First-principles data

PtRh$_{2}$Sc (P4/mmm) by PET-OMat-S (machine-learned potential) => bulk modulus 183 GPa
In$_{2}$SrSe$_{4}$ (I422) by PET-OMat-S (machine-learned potential) => bulk modulus 26 GPa
chalcopyrite CuGaSe2 (I-42d) by r²SCAN => bulk modulus 70 GPa [observed: bulk modulus = 71 GPa (chalcopyrite)]
rock-salt NaBr (Fm-3m) by LDA => bulk modulus 27 GPa [observed: bulk modulus = 19.9 GPa (298 K)]
In$_{3}$Ag$_{4}$Cu (P-6m2) by PET-OMat-S (machine-learned potential) => bulk modulus 60 GPa
AgCa$_{2}$Si (Fm-3m) by HSE06 => bulk modulus 46 GPa
Pd$_{6}$Ge$_{2}$Si (P-6) by MACE-MPA-0 (machine-learned potential) => bulk modulus 147 GPa
CuNbTiHf (P4mm) by SevenNet-l3i5 (machine-learned potential) (remark: doubtful: it relaxed to a cell whose proportions differ from the given one's by over 8%) => bulk modulus 131 GPa
CuCaTeF (P4/nmm) by GGA-PBEsol => bulk modulus 64 GPa
CoBaF$_{6}$ (R-3m) by PET-OMat-S (machine-learned potential) => bulk modulus 46 GPa
Al$_{2}$CuAuO$_{4}$ (P-6m2) by PET-MAD-S 1.6 (machine-learned potential) => bulk modulus 176 GPa
MgCdHgS3 (P3m1) by GGA-PBEsol => bulk modulus 60 GPa